DFT results

We ran HISS on Ga on N's site in wurtzite GaN (space group P63mc) (net spin 3 μB at charge +1 and 2 μB at charge 0) (remark: such values missed their lab check) and found that its vertical emission energy for radiative capture of an electron by the defect in charge state +1 is 0.91 eV, its vertical photoionisation energy for electron release from charge state 0 is 2.15 eV, its vertical photoluminescence energy for hole capture at charge 0 is 1.90 eV and its optical ionization energy (vertical) for hole detrapping from charge +1 is 3.15 eV.
When an Os(Hf) center in monoclinic HfO₂ (total magnetic moment 2 μB for q = +2 and 3 μB for q = +1) is calculated with DD-r2SCAN (remark: a lower electronic state was found; such values missed their lab check), the vertical emission energy for radiative capture of an electron by the defect in charge state +2 is 3.22 eV and the vertical photoionisation energy for electron release from charge state +1 is 6.37 eV.
When Te on O's site in α-quartz SiO2 (space group P3221) (net spin 2 μB at charge +2 and 1 μB at charge +1, in a metastable form at charge +2) is calculated with HSE06 (remark: such energies were too low in their lab check), the vertical emission energy for radiative capture of an electron by the defect in charge state +2 is 4.39 eV and the optical ionization energy (vertical) for hole detrapping from charge +2 is 3.44 eV.
When a Tiᵢ center in beta-Si₃N₄ (total magnetic moment 3 μB for q = +1 and 2 μB for q = 0) is calculated with HSE06 (remark: one charge is never the lowest (negative U); such energies were too low in their lab check), the vertical emission energy for radiative capture of an electron by the defect in charge state +1 is 0.22 eV, the vertical photoionisation energy for electron release from charge state 0 is 1.37 eV, the vertical photoluminescence energy for hole capture at charge 0 is 4.39 eV and the optical ionization energy (vertical) for hole detrapping from charge +1 is 5.55 eV.
When an Asᵢ center in Si (total magnetic moment 0 μB for q = +3 and 1 μB for q = +2) is calculated with HISS (remark: the same atoms are lower as another defect; it has rearranged away from the named sites; one charge is never the lowest (negative U); such values missed their lab check), the vertical emission energy for radiative capture of an electron by the defect in charge state +3 is 0.75 eV and the optical ionization energy (vertical) for hole detrapping from charge +3 is 0.67 eV.
We ran HISS on a W(Si) center in 4H-SiC (space group P6₃mc) (at a cubic (k) Si lattice site, total spin moment 0 μB in the +2 charge state and 1 μB in the +1 charge state) (remark: such values missed their lab check) and found that its vertical emission energy for radiative capture of an electron by the defect in charge state +2 is 2.15 eV, its vertical photoionisation energy for electron release from charge state +1 is 2.90 eV, its vertical photoluminescence energy for hole capture at charge +1 is 0.78 eV and its optical ionization energy (vertical) for hole detrapping from charge +2 is 1.53 eV.
When a V(O) center in β-Ga₂O₃ (space group C2/m) (3-fold Ga-coordinated O site, mean distance 1.87 Å, total magnetic moment 1 μB for q = +1 and 0 μB for q = 0, metastable configuration for q = +1) is calculated with r2SCAN (remark: one charge is never the lowest (negative U); the host also self-traps holes; such energies were too low in their lab check), the vertical photoluminescence energy for hole capture at charge 0 is 0.07 eV and the optical ionization energy (vertical) for hole detrapping from charge +1 is 2.42 eV.
We ran HISS on an Os(Zr) center in monoclinic ZrO₂ (space group P2₁/c) (total magnetic moment 2 μB for q = +2 and 3 μB for q = +1) (remark: a lower electronic state was found; such values missed their lab check) and found that its vertical emission energy for radiative capture of an electron by the defect in charge state +2 is 2.58 eV and its vertical photoionisation energy for electron release from charge state +1 is 5.88 eV.